Calculated properties

rev-vdW-DF2 run on WTeS (space group Cm, #8) finished: average distance d_avg from S to the 3 nearest atoms = 2.416 angstrom, average distance d_avg from Te to the 3 nearest atoms = 2.742 angstrom
DFT-r2SCAN run on M'-YTaO4 (space group P2/c), neutral Y vacancy, 24-atom cell, from the pure elements finished: E_form = 15.55 eV
SevenNet-0 (machine-learned potential) run on VFeB₂ (space group Amm2, #38) (remark: doubtful: it relaxed to a cell whose proportions differ from the given one's by over 8%) finished: volume = 8.6 A^3/atom
DFT (LDA) run on ordered In₀.₂Ga₀.₈P₀.₆As₀.₄(010) slab (space group Cm, #8), 4.0 Å thick finished: CBM depth below vacuum = 3.86 eV
rev-vdW-DF2 run on AlInO₃(101̄0) slab (space group P6₃/mmc, #194), 11.4 Å thick finished: IP = 5.73 eV
DFT-PBE run on CoNiSi₄ (space group P4/mmm, #123) finished: volume = 13.0 A^3/atom
DFT (LDA) run on MnFeAl2 (space group P4/mmm), (110) surface, 8.1 Å film finished: electronic DOS in a window of about ±0.2 eV centered on the Fermi energy = 1.000 states/eV per atom, spin polarisation of the electronic states near the Fermi level = -51.77 %, maximum atom-resolved spin moment = 2.622 Bohr magnetons
PBE+D3 run on AlN (space group F4̄3m, #216), Ge-for-Al substitution (Ge_Al), substituted fraction x = 1/27 (remark: doubtful) finished: net spin magnetisation per cell = 0.000 Bohr magnetons, maximum atom-resolved spin moment = 0.000 Bohr magnetons